Calculated properties

Crystal; Case; Functional; Remark; Result
gaseous Hf(NMe2)2(OH)2; name: bis(dimethylamido)dihydroxohafnium; G0W0@ωB97X-D3(BJ)//ωB97X-D3(BJ); not checked against measurements; "E_B of occupied level 7 (numbered from the HOMO, degenerate levels grouped) 12.1 eV; E_B of occupied level 8 (numbered from the HOMO, degenerate levels grouped) 12.8 eV; E_B of occupied level 9 (numbered from the HOMO, degenerate levels grouped) 13.6 eV; E_B of occupied level 10 (numbered from the HOMO, degenerate levels grouped) 14.8 eV; E_B of occupied level 11 (numbered from the HOMO, degenerate levels grouped) 15.2 eV; E_B of occupied level 12 (numbered from the HOMO, degenerate levels grouped) 15.5 eV"
gaseous As(CF3); name: (trifluoromethyl)arsenic; G0W0@ωB97X-D3(BJ)//ωB97X-D3(BJ); not checked against measurements; "E_B of occupied level 7 (numbered from the HOMO, degenerate levels grouped) 16.9 eV; E_B of occupied level 8 (numbered from the HOMO, degenerate levels grouped) 18.0 eV; E_B of occupied level 9 (numbered from the HOMO, degenerate levels grouped) 20.2 eV; E_B of occupied level 10 (numbered from the HOMO, degenerate levels grouped) 20.5 eV; E_B of occupied level 11 (numbered from the HOMO, degenerate levels grouped) 21.5 eV; E_B of occupied level 12 (numbered from the HOMO, degenerate levels grouped) 23.6 eV"
gaseous Ti(NH2); name: amidotitanium; G0W0@ωB97X-D3(BJ)//ωB97X-D3(BJ); not checked against measurements; E_B of occupied level 7 (numbered from the HOMO, degenerate levels grouped) 25.0 eV
gaseous ReOF3; name: trifluorooxorhenium; G0W0@ωB97X-D3(BJ)//ωB97X-D3(BJ); not checked against measurements; "E_B of occupied level 7 (numbered from the HOMO, degenerate levels grouped) 15.2 eV; E_B of occupied level 8 (numbered from the HOMO, degenerate levels grouped) 15.8 eV; E_B of occupied level 9 (numbered from the HOMO, degenerate levels grouped) 16.6 eV; E_B of occupied level 10 (numbered from the HOMO, degenerate levels grouped) 17.1 eV; E_B of occupied level 11 (numbered from the HOMO, degenerate levels grouped) 17.5 eV; E_B of occupied level 12 (numbered from the HOMO, degenerate levels grouped) 17.8 eV"
gaseous SeH(tBu); name: (tert-butyl)hydridoselenium; G0W0@ωB97X-D3(BJ)//ωB97X-D3(BJ); -; "E_B of occupied level 7 (numbered from the HOMO, degenerate levels grouped) 15.4 eV; E_B of occupied level 8 (numbered from the HOMO, degenerate levels grouped) 15.8 eV; E_B of occupied level 9 (numbered from the HOMO, degenerate levels grouped) 18.1 eV"
gaseous CoH(CO); name: carbonylhydridocobalt; G0W0@ωB97X-D3(BJ)//ωB97X-D3(BJ); not checked against measurements; "E_B of occupied level 7 (numbered from the HOMO, degenerate levels grouped) 11.2 eV; E_B of occupied level 8 (numbered from the HOMO, degenerate levels grouped) 16.5 eV; E_B of occupied level 9 (numbered from the HOMO, degenerate levels grouped) 16.5 eV; E_B of occupied level 10 (numbered from the HOMO, degenerate levels grouped) 16.9 eV; E_B of occupied level 11 (numbered from the HOMO, degenerate levels grouped) 19.9 eV; E_B of occupied level 12 (numbered from the HOMO, degenerate levels grouped) 35.8 eV"
gaseous Mo(C2H4)(CO); name: carbonyl(ethylene)molybdenum; G0W0@ωB97X-D3(BJ)//ωB97X-D3(BJ); "not checked against measurements; a ground state's spin is unsure"; "E_B of occupied level 7 (numbered from the HOMO, degenerate levels grouped) 13.9 eV; E_B of occupied level 8 (numbered from the HOMO, degenerate levels grouped) 14.9 eV; E_B of occupied level 9 (numbered from the HOMO, degenerate levels grouped) 15.4 eV; E_B of occupied level 10 (numbered from the HOMO, degenerate levels grouped) 15.5 eV; E_B of occupied level 11 (numbered from the HOMO, degenerate levels grouped) 16.0 eV; E_B of occupied level 12 (numbered from the HOMO, degenerate levels grouped) 16.2 eV"
gaseous VO(OEt)3; name: triethoxooxovanadium; G0W0@ωB97X-D3(BJ)//ωB97X-D3(BJ); not checked against measurements; "E_B of occupied level 7 (numbered from the HOMO, degenerate levels grouped) 13.5 eV; E_B of occupied level 8 (numbered from the HOMO, degenerate levels grouped) 13.6 eV; E_B of occupied level 9 (numbered from the HOMO, degenerate levels grouped) 14.5 eV; E_B of occupied level 10 (numbered from the HOMO, degenerate levels grouped) 14.6 eV; E_B of occupied level 11 (numbered from the HOMO, degenerate levels grouped) 15.9 eV; E_B of occupied level 12 (numbered from the HOMO, degenerate levels grouped) 16.3 eV"
gaseous Mo(allyl)2; name: bis(allyl)molybdenum; G0W0@ωB97X-D3(BJ)//ωB97X-D3(BJ); "not checked against measurements; a ground state's spin is unsure"; "E_B of occupied level 7 (numbered from the HOMO, degenerate levels grouped) 10.2 eV; E_B of occupied level 8 (numbered from the HOMO, degenerate levels grouped) 11.5 eV; E_B of occupied level 9 (numbered from the HOMO, degenerate levels grouped) 13.0 eV; E_B of occupied level 10 (numbered from the HOMO, degenerate levels grouped) 13.3 eV; E_B of occupied level 11 (numbered from the HOMO, degenerate levels grouped) 14.3 eV; E_B of occupied level 12 (numbered from the HOMO, degenerate levels grouped) 15.9 eV"
gaseous BCl2(NEt2); name: dichloro(diethylamino)borane; G0W0@ωB97X-D3(BJ)//ωB97X-D3(BJ); -; "E_B of occupied level 7 (numbered from the HOMO, degenerate levels grouped) 13.2 eV; E_B of occupied level 8 (numbered from the HOMO, degenerate levels grouped) 13.6 eV; E_B of occupied level 9 (numbered from the HOMO, degenerate levels grouped) 14.0 eV; E_B of occupied level 10 (numbered from the HOMO, degenerate levels grouped) 14.1 eV; E_B of occupied level 11 (numbered from the HOMO, degenerate levels grouped) 14.9 eV; E_B of occupied level 12 (numbered from the HOMO, degenerate levels grouped) 15.4 eV"
gaseous MoO2; name: molybdenum dioxide; G0W0@ωB97X-D3(BJ)//ωB97X-D3(BJ); not checked against measurements; "E_B of occupied level 7 (numbered from the HOMO, degenerate levels grouped) 12.7 eV; E_B of occupied level 8 (numbered from the HOMO, degenerate levels grouped) 13.0 eV; E_B of occupied level 9 (numbered from the HOMO, degenerate levels grouped) 13.4 eV; E_B of occupied level 10 (numbered from the HOMO, degenerate levels grouped) 13.5 eV; E_B of occupied level 11 (numbered from the HOMO, degenerate levels grouped) 13.9 eV; E_B of occupied level 12 (numbered from the HOMO, degenerate levels grouped) 14.1 eV"
gaseous Mo(O)EtCl; name: chloro(ethyl)oxomolybdenum; G0W0@ωB97X-D3(BJ)//ωB97X-D3(BJ); "not checked against measurements; a ground state's spin is unsure"; "E_B of occupied level 7 (numbered from the HOMO, degenerate levels grouped) 13.5 eV; E_B of occupied level 8 (numbered from the HOMO, degenerate levels grouped) 13.8 eV; E_B of occupied level 9 (numbered from the HOMO, degenerate levels grouped) 13.8 eV; E_B of occupied level 10 (numbered from the HOMO, degenerate levels grouped) 14.9 eV; E_B of occupied level 11 (numbered from the HOMO, degenerate levels grouped) 15.9 eV; E_B of occupied level 12 (numbered from the HOMO, degenerate levels grouped) 16.9 eV"
gaseous NBr; name: nitrogen monobromide; G0W0@ωB97X-D3(BJ)//ωB97X-D3(BJ); not checked against measurements; "E_B of occupied level 7 (numbered from the HOMO, degenerate levels grouped) 22.8 eV; E_B of occupied level 8 (numbered from the HOMO, degenerate levels grouped) 27.5 eV; E_B of occupied level 9 (numbered from the HOMO, degenerate levels grouped) 28.9 eV"
gaseous AlH(NMe2); name: (dimethylamido)hydridoaluminium; G0W0@ωB97X-D3(BJ)//ωB97X-D3(BJ); not checked against measurements; "E_B of occupied level 7 (numbered from the HOMO, degenerate levels grouped) 13.4 eV; E_B of occupied level 8 (numbered from the HOMO, degenerate levels grouped) 13.9 eV; E_B of occupied level 9 (numbered from the HOMO, degenerate levels grouped) 15.2 eV; E_B of occupied level 10 (numbered from the HOMO, degenerate levels grouped) 15.6 eV; E_B of occupied level 11 (numbered from the HOMO, degenerate levels grouped) 16.3 eV; E_B of occupied level 12 (numbered from the HOMO, degenerate levels grouped) 20.3 eV"
gaseous TiOCl; name: chlorooxotitanium; G0W0@ωB97X-D3(BJ)//ωB97X-D3(BJ); not checked against measurements; "E_B of occupied level 7 (numbered from the HOMO, degenerate levels grouped) 12.7 eV; E_B of occupied level 8 (numbered from the HOMO, degenerate levels grouped) 23.6 eV; E_B of occupied level 9 (numbered from the HOMO, degenerate levels grouped) 27.0 eV"
gaseous GeH2Et; name: ethyldihydridogermanium; G0W0@ωB97X-D3(BJ)//ωB97X-D3(BJ); not checked against measurements; "E_B of occupied level 7 (numbered from the HOMO, degenerate levels grouped) 13.3 eV; E_B of occupied level 8 (numbered from the HOMO, degenerate levels grouped) 14.6 eV; E_B of occupied level 9 (numbered from the HOMO, degenerate levels grouped) 15.7 eV; E_B of occupied level 10 (numbered from the HOMO, degenerate levels grouped) 17.1 eV; E_B of occupied level 11 (numbered from the HOMO, degenerate levels grouped) 17.7 eV; E_B of occupied level 12 (numbered from the HOMO, degenerate levels grouped) 20.6 eV"